DFT results

alpha-Al₂O₃, C dopant on an Al site complexed with an Y dopant on an Al site, charge state +1, C1 symmetry | PBEsol at r2SCAN's lattice | average distance between the defect C atom and 3 neighboring O atoms: 1.299 Å
α-quartz SiO₂, C dopant on a Si site complexed with a F dopant on an O site, charge state +1, C1 symmetry | PBEsol at r2SCAN's lattice | average distance between the defect C atom and 3 neighboring O atoms: 1.285 Å | F–Si bond length at the defect: 1.598 Å